Computed values

Formula, Space group, System, Functional, Remark, Result
rhombohedral ordered Mg2TiSi0.5Ge0.5O6, "R3, no. 146", -, SevenNet-l3i5+D3(BJ) (machine-learned potential), -, volume per atom 10 A^3/atom
1T-TiSSe, "P3m1, no. 156", "two-dimensional crystal, 4L", rev-vdW-DF2, -, average nearest-neighbor distance 2.461 angstrom; geometric thickness (center to center of the outermost atoms) 20.66 angstrom; mean interlayer d-spacing 5.896 angstrom
rhombohedral CdZnNCl, "R3m, no. 160", "(11-20) surface, 5.2 Å slab", MACE-MPA-0 (machine-learned potential), -, surface energy 0.4 J m-2
tetragonal ordered Ba0.5Sr0.5Cu2O2, "I-4m2, no. 119", -, PBEsol, -, volume per atom 15 A^3/atom
tetragonal ordered Ga0.75Al0.25P, "P-4m2, no. 115", "C-on-P substitution (next to 4 Ga), 1/16 substitution", r2SCAN+D3(BJ), -, substitution energy 3.0 eV
HfPtSe2Te2, P3m1, "neutral Te interstitial, 24-atom cell, from the pure elements", r2SCAN+D3(BJ), -, defect formation energy 2.8 eV
cubic Ga4PN3, "P-43m, no. 215", -, r2SCAN, -, formation energy from the elements -0.4 eV per atom
pyrite copper disulfide, -, "(001) surface, 5.7 Å slab", r2SCAN, -, surface energy 0.3 J m-2
trigonal ordered Ge0.25Si0.75, "P3m1, no. 156", "(11-20) surface, 5.8 Å film with H-terminated surfaces", PBE, -, valence band maximum below the vacuum level 5.1 eV
trigonal In3Al3P2Sb4, "P3m1, no. 156", "neutral In-site vacancy (next to 4 Sb), simulation box of 36 atoms", PBE, "doubtful: the moment doesn't fit the electron count, so bands are partly filled on this k-mesh", cell spin magnetic moment 0.728 μB; maximum atom-resolved spin moment 0.045 μB
Co, Fm-3m, "(001) surface, 8.7 Å film", RPBE, -, net spin moment 1.7 Bohr magnetons per atom
orthorhombic platinum silicide, "Pnma, no. 62", "Ga-on-Pt substitution, 1/16 substitution", PBEsol, doubtful: it includes the strain energy of another functional's geometry, substitution energy 2.6 eV